{"formula": "zinc-blende AlAs", "case": "ε_[001] = +4.5%, uniaxial", "experiment": "unstrained AlAs (F-43m): smallest direct gap = 3.01 eV (300 K)", "xc": "DFT-PBEsol", "computed smallest valence-to-conduction band gap at the same k-point [eV]": 1.409}
{"formula": "Zn2SSe", "sg": "P-4m2", "case": "+1.5% biaxial strain in the (001) plane", "xc": "DFT-PBE", "computed smallest valence-to-conduction band gap at the same k-point [eV]": 1.421}